With RPBE on PBEsol geometries, we obtain for C on an interstitial site at the 90° (edge) 1/2⟨110⟩ dislocation in Ag (No. 225) (b = 1/2⟨110⟩, ξ ∥ ⟨112⟩, (111) glide plane, defect repeated periodically every 9.9 Å along the line) (remark: the same calculation in r2SCAN missed its lab check) a binding energy to the dislocation (positive if they attract) of 0.20 eV.
With r2SCAN, we obtain for interstitial indium diffusion in IrSi (No. 62) (b is the shortest and c the longest lattice vector) (remark: not checked against measurements) a migration barrier (along [010]) of 2.24 eV, a migration barrier (in all three dimensions) of 2.71 eV and a solution energy at the highest saddle (against bulk In) of 5.02 eV.
With B2GP-PLYP-D3(BJ)//ωB97X-D3(BJ), we obtain for the gas-phase dissociative ionization e⁻ + AsH(OiPr)2 → As(OiPr)2⁺ + H + 2 e⁻ (remark: not checked against measurements) a thermochemical threshold energy at 0 K of 9.32 eV.
Calculations on reacted iPrOH (split into C3H7O (on Zn) and H (on O)) on hydroxylated wurtzite ZnO(0001), with 5.6 bridging OH per nm² (coverage 0.92 per nm²) with r2SCAN on r2SCAN+rVV10 geometries (remark: the slab has an unscreened polarization field; other products may be lower) yield a shift of the vacuum level by the adsorbate (relative to the adsorbate-free surface) of 0.91 eV.